DFT results

r2SCAN run on BaPtAs (#187) finished: lowest principal value of ρ_e-ph at 300 K from the r2SCAN functional = 37.58 μΩ cm, ratio of the largest to the smallest principal resistivity calculated with r2SCAN = 15.77, resistivity due to phonon scattering at 77 K, calculated with Ziman's formula = 11.92 μΩ cm, temperature coefficient of resistivity (TCR) due to electron-phonon scattering at 300 K, calculated with r2SCAN = 0.34 % per K, Drude relaxation time at 300 K (r2SCAN) = 4.6 fs, ħω_p (r²SCAN) = 4.41 eV
r2SCAN run on Zr₂S (#194) finished: lowest principal value of ρ_e-ph at 300 K from the r2SCAN functional = 39.59 μΩ cm, ratio of the largest to the smallest principal resistivity calculated with r2SCAN = 1.52, r2SCAN electron-phonon resistivity at 77 K in the Ziman approximation = 7.13 μΩ cm, temperature coefficient of resistivity (TCR) due to electron-phonon scattering at 300 K, calculated with r2SCAN = 0.37 % per K, Drude relaxation time at 300 K (r2SCAN) = 12.9 fs, ħω_p (r²SCAN) = 2.72 eV